Calculated properties

Within r²SCAN, tetragonal Mg2RuAl in P4mm is found to have a plasma energy ħω_p of 4.71 eV, a root-mean-square Fermi velocity of 6.70 ×10⁵ m/s, a product of resistivity and mean free path of 15.3 ×10⁻¹⁶ Ω m², a lowest Drude plasma frequency of 4.54 eV, a maximum Drude plasma frequency of 5.04 eV and a figure of merit ρλ along the optimal transport axis of 13.4 ×10⁻¹⁶ Ω m².

monoclinic BaLaCuTe3 in P21/m was studied in r2SCAN+rVV10, where its electron effective mass equals 0.50 m_0.